PH3 adsorbed on Ir(111)-(2×2)-O with 0.25 ML O in fcc hollows, adsorbed without dissociation, 0.98/nm² | r2SCAN+rVV10 (remark: at best metastable, as a reacted form is lower in r2SCAN+rVV10) | closest bonding distance of adsorbate P to surface Ir: 2.24 Å | maximum change in P–H bond length upon adsorption: -0.010 Å